1. Sr2Nd4Y2Bi4O6Te in I4/mmm: r²SCAN Young's modulus 73 GPa
2. Mg$_{3}$Zn$_{3}$Mn$_{2}$Mo$_{7}$ON$_{14}$ in P3m1, #156: r²SCAN Young's modulus 352 GPa
3. Ni3PtZn4 in Pmmm: r²SCAN Young's modulus 185 GPa
4. CuBe$_{4}$CoO$_{6}$ in R$\bar{3}$m, #166: r2SCAN+U Young's modulus 301 GPa
5. MgRhIn in P4$_{2}$/mmc, #131: r²SCAN Young's modulus 129 GPa
6. Co$_{2}$Ge$_{3}$Te$_{3}$ in R$\bar{3}$, #148: r2SCAN+rVV10 Young's modulus 168 GPa
7. TlCuO in C2/c, #15: r2SCAN+U Young's modulus 19 GPa
8. Dy$_{6}$MgSc$_{2}$HfS$_{14}$ in Pm, #6: r2SCAN+rVV10 Young's modulus 120 GPa
9. Li2Cd3GeTe3Se2S in P1: r2SCAN+rVV10 Young's modulus 42 GPa
10. Ba$_{3}$La$_{2}$Ge$_{2}$Se$_{4}$ in R$\bar{3}$m, #166: r2SCAN+rVV10 Young's modulus 64 GPa
11. HfSn$_{2}$S$_{4}$ in Pnma, #62: r2SCAN+rVV10 Young's modulus 56 GPa
12. InGeSiP in Pmn21: r2SCAN+rVV10 Young's modulus 116 GPa